FeGaInO4 [#74], point defect V_Ga^{0}, 28-atom supercell | HSE12s | total spin moment per cell: 19 Bohr magnetons | largest on-site spin moment: 4.205 Bohr magnetons